Computed values

1. WGeSi [#107], Zn on the Ge site, substitution level 1/9: DFT-PBEsol substitutional energy 0.35 eV
2. A15 IrMo3, Au on the Ir site, substitution level 1/8: rSCAN (remark: doubtful: it includes the strain energy of another functional's geometry) substitutional energy 1.27 eV
3. ordered Ge0.3Si0.7 [#8], Ga on the Si site (site 6 of 7), substitution level 1/21: AM05 (remark: doubtful: it includes the strain energy of another functional's geometry) substitutional energy 0.53 eV
4. Sc2LuN3 [#12], Sn on the Lu site, substitution level 1/5: DFT-PBE substitutional energy 4.54 eV
5. GaAl3In2N6 [P3m1], Zn substituting for Ga, 1 in 4: MACE-MPA-0 (machine-learned potential) substitutional energy 1.27 eV
6. Ge2CO2 [#119], Cl on the O site, -0.5% biaxial strain in the (001) plane (indexed on the ordered cell), 1 in 10: SevenNet-l3i5+D3(BJ) (machine-learned potential) substitutional energy 1.66 eV
7. ZnCdMg6O8 [#123], P on the O site (next to 6 Mg), substitution level 1/16: DFT-PBEsol substitutional energy 7.55 eV
8. In3PAs2 [#156], Si on the P site, substitution level 1/4: PBE+D3(BJ) (remark: doubtful: it includes the strain energy of another functional's geometry) substitutional energy 1.52 eV
9. Hf3Zr4N7 [P-1], O substituting for N (next to 6 Zr), 1 in 14: r2SCAN+D3(BJ)-ATM (remark: doubtful: it includes the strain energy of another functional's geometry) substitutional energy -1.33 eV
10. Ge2Si [Imma], Bi substituting for Ge (next to 4 Ge), 1 in 20: DFT-PBE (remark: doubtful: it includes the strain energy of another functional's geometry) substitutional energy 1.33 eV
11. CdZn2Mg3O6 [#157], Li on the Zn site, substitution level 1/6: vdW-DF-C09 (remark: doubtful: it includes the strain energy of another functional's geometry) substitutional energy 1.04 eV
12. ordered Ge1.5Si1.5N4 [#5], Ga on the Ge site (site 1 of 2), substitution level 1/6: RPBE (remark: doubtful: it includes the strain energy of another functional's geometry) substitutional energy 0.16 eV
13. GaAl5N5P [P3m1], Hg substituting for Al (site 2 of 5), 1 in 15: DFT (LDA) substitutional energy 4.19 eV
14. MnK6O4 [#186], Fe on the Mn site, substitution level 1/4: DFT-PBEsol substitutional energy 0.42 eV
15. Al2GaP2As [#156], Zn on the Al site (next to 3 As and 1 P), substitution level 1/8: PBE+D3 substitutional energy 1.10 eV
16. alpha-WC, B on the C site, -3% biaxial strain in the (0001) plane, 1/18 doping: PET-OMAD-S (machine-learned potential) substitutional energy 0.30 eV
17. Mo4W2TaTi [#166], Mn on the Ti site, substitution level 1/4: DFT (r2SCAN) (remark: doubtful: it includes the strain energy of another functional's geometry) substitutional energy 1.43 eV
18. MoZrSe2Te2 [#156], As on the Se site (next to 3 Zr), substitution level 1/8: rev-vdW-DF2 substitutional energy 1.57 eV
19. Ga3InSe3S [#156], I on the Se site (site 1 of 3), substitution level 1/12: MACE-MPA-0 (machine-learned potential) (remark: doubtful: it includes the strain energy of another functional's geometry) substitutional energy 0.58 eV
20. Hf2LaKO6 [#121], Sc on the La site, substitution level 1/4: DFT-PBE (remark: doubtful: it includes the strain energy of another functional's geometry) substitutional energy 1.00 eV
21. BeGeP2 [#122], Al on the Be site, substitution level 1/8: DFT (LDA) (remark: doubtful: it includes the strain energy of another functional's geometry) substitutional energy 0.54 eV
22. Al5Ga2InN8 [#111], Cd on the Al site (site 2 of 2), substitution level 1/10: PBE+D3 (remark: doubtful: it includes the strain energy of another functional's geometry) substitutional energy 5.73 eV
23. CdI2-type HfS2, Te on the S site, substitution level 1/18: r2SCAN+D3(BJ) substitutional energy 1.57 eV
24. AlInS3 [#148], Si on the Al site, substitution level 1/6: PET-OMat-S (machine-learned potential) substitutional energy 2.01 eV
25. ordered MoS1.5Te0.5 [#156], Se on the Te site, substitution level 1/4: r2SCAN+D3(BJ) substitutional energy -1.02 eV
26. AlIn2N3 [#156], Pb on the Al site (site 2 of 2), substitution level 1/6: DFT-PBEsol substitutional energy 3.82 eV
27. ordered Hf0.6Zr0.4N [#12], C on the N site (next to 6 Hf), substitution level 1/15: revPBE (remark: doubtful: it includes the strain energy of another functional's geometry) substitutional energy 1.02 eV
28. Al2Ga2InAs5 [#8], Sn on the As site (next to 3 Ga and 1 In), substitution level 1/15: DFT (LDA) (remark: doubtful: it includes the strain energy of another functional's geometry) substitutional energy 1.23 eV
29. ordered Hf0.5Zr0.5N [#187], Ti on the Zr site, substitution level 1/9: SevenNet-0 (machine-learned potential) substitutional energy -0.04 eV
30. NbTaLi2O6 [#148], Ti on the Nb site, substitution level 1/4: DFT-PBEsol (remark: doubtful) substitutional energy 1.68 eV
31. K2WCl6 [Fm-3m], Tl substituting for K, 1 in 8: DFT (r2SCAN) (remark: doubtful: it includes the strain energy of another functional's geometry) substitutional energy 2.07 eV
32. PdSr2O3 [#71], Au on the Pd site, substitution level 1/5: LAK (remark: doubtful: it includes the strain energy of another functional's geometry) substitutional energy 1.46 eV